the C40 NbSi2(0001) / 7 atomic planes of Ta-terminated rock-salt TaN(111) / C40 NbSi2(0001) junction, listed from the bottom up, matched at 3:7:3 surface cells, strained by up to 0.6%, each crystal's close-packed rows turned from the last one's by 17° then 17° by DFT (PBEsol) (remark: the same calculation in r2SCAN missed its lab check; an idealized interface) => lower-interface work of adhesion, NbSi₂/TaN 4.86 J/m2
the Si-terminated fluorite CoSi2(111) / 7 atomic planes of N-terminated rock-salt TaN(111) / Si-terminated fluorite CoSi2(111) junction, listed from the bottom up, matched at 9:13:9 surface cells, strained by up to 0.4%, each crystal's close-packed rows turned from the last one's by 14° then 14°, the two leads aligned by RPBE (remark: the same calculation in r2SCAN missed its lab check; an idealized interface; a layer is distorted or partly rebuilt; counted to the lower form of the bare face) => lower-interface work of adhesion, CoSi₂/TaN 0.66 J/m2, W_ad (TaN/upper CoSi₂) 0.54 J/m2